DFT results

At the PBEsol+DMFT level, scandium substituting for zirconium in Ni<sub>2</sub>ZrP<sub>2</sub> (I4/mmm, No. 139) (1 in 5) shows a largest lasting moment of a d shell in the paramagnet of 0.033 μB and a largest instantaneous moment of a d shell of 0.953 μB.
At the HISS level, a 2D sheet of carborundum (SiC) (R3m, No. 160) (2 layers) shows a mean electron effective mass of 0.45 electron masses.
According to DFT (r2SCAN), bromine substituting for selenium in Li<sub>2</sub>KSbSe<sub>4</sub> (I-42m, No. 121) (1 in 16) has a calculated widest gap near the Fermi level of 0.800 eV and a calculated gap between filled and empty levels of 0.362 eV.
At the DFT (PBEsol) level, barium substituting for potassium (site 2 of 3) in Cu<sub>2</sub>NaK<sub>3</sub>P<sub>2</sub> (Pm, No. 6) (1 in 12) shows a substitution energy of -0.22 eV.
According to DFT (r2SCAN), copper substituting for platinum in Zn<sub>3</sub>PtCa<sub>3</sub> (P-1, No. 2) (1 in 4) has a lattice constant a of 4.235 Å, a lattice constant b of 5.788 Å, a lattice constant c of 14.57 Å, a mean distance from the doped site to its 4 nearest neighbours of 2.514 Å and a change in volume per atom of -0.208 %.
At the DFT (r2SCAN) level, the (10-11) surface of Ta7V6 (R-3m) (12.9 Å film) shows a density of states within about 0.2 eV of the Fermi level of 1.061 states/eV per atom.
According to DFT (PBEsol), selenium substituting for niobium in Nb<sub>2</sub>SrBa<sub>3</sub>O<sub>9</sub> (P-3m1, No. 164) (1 in 4) has a net spin moment of the cell of 1 μB and a largest spin moment on one atom of 0.161 μB.
According to DFT (r2SCAN), Ba2CaGa2P4 (C2/m) has a mean electron effective mass of 0.32 electron masses.